Computed values

Compound; Case; Functional; Remark; Isotropic Ga-69 hyperfine coupling of the atom with the most spin (charge state +2) [MHz]
Ga vacancy near the SiO2/GaN(1-100) interface; 1.5 Å into the GaN from interface 2, site bonded to 4 N; HSE06 hybrid DFT; "one site in one model; the defect moves or rebonds away from this site; this method missed its lab check"; 327.5